DFT results

formula, space group, system, theory, remark, formation energy [eV]
Sr2HfPtO6, C2/m, "neutral O vacancy (4-fold site), pure-element reservoirs, 30-atom supercell", r2SCAN, -, 3.48
ScIn3S6, P21/m, "neutral S vacancy (site 5 of 6), 40-atom cell, from the pure elements", r2SCAN, -, 3.25
Y3ScIn4, P4/mmm, "neutral Y vacancy (14-fold site), pure-element reservoirs, 32-atom supercell", MACE-MPA-0 (machine-learned potential), -, 1.46
In7GaSe5S3, P3m1, "neutral Se vacancy (site 2 of 5), 48-atom cell, from the pure elements", r2SCAN+rVV10, -, 2.36
In2AlAsSb2, I-4m2, "neutral interstitial In, pure-element reservoirs, 30-atom supercell", vdW-DF-C09, doubtful: it includes the strain energy of another functional's geometry, 1.97
AgGa3Al, P63mc, "neutral Ga vacancy (next to 3 Al and 9 Ga), pure-element reservoirs, 40-atom supercell", HSE06, doubtful: it includes the strain energy of another functional's geometry, 0.25
Li2ClBr, P-4m2, "neutral Br-on-Cl antisite, 32-atom cell, from the pure elements", HSE06, doubtful: it includes the strain energy of another functional's geometry, 0.43
Cd3Hg5Te8, Cm, "neutral interstitial H, pure-element reservoirs, 32-atom supercell", PBEsol, -, 1.21
Ba2Ti2O5, P4/mmm, "neutral interstitial Ti, pure-element reservoirs, 36-atom supercell", r2SCAN+SOC, -, 4.51
Mg5VO6, C2/m, "neutral Mg vacancy (site 1 of 3), pure-element reservoirs, 36-atom supercell", HSE06, doubtful: it includes the strain energy of another functional's geometry, 2.63
LiMoOsAl, F-43m, "neutral Al-on-Li antisite, 32-atom cell, from the pure elements", PET-OMat-S (machine-learned potential), -, 0.18
AuCu4Si, C2/m, "neutral Cu-on-Au antisite, 24-atom cell, from the pure elements", r2SCAN+SOC, doubtful: it includes the strain energy of another functional's geometry, 0.38